Simulation summary

According to HISS, the (1 1 0) tetragonal InRuZrSc surface [P4mm] (4.5 Å thick) (remark: doubtful: it includes the strain energy of another functional's geometry) has a surface energy per unit area of 1.60 J m⁻².

At the r2SCAN level, the (10-10) hexagonal Cd3Gd surface [P63/mmc] (11.4 Å thick) shows a surface energy per unit area of 0.95 J m⁻².

At the vdW-DF3-opt2 level, the (0 0 1) monoclinic Sr2SiF8 surface [C2/m] (4.4 Å thick) (remark: doubtful: it includes the strain energy of another functional's geometry) shows a surface energy per unit area of 0.44 J m⁻².

According to BEEF-vdW, the (0 0 1) tetragonal AlCu2Co2 surface [I4/mmm] (14.2 Å thick) (remark: doubtful: it includes the strain energy of another functional's geometry) has a surface energy per unit area of 1.46 J m⁻².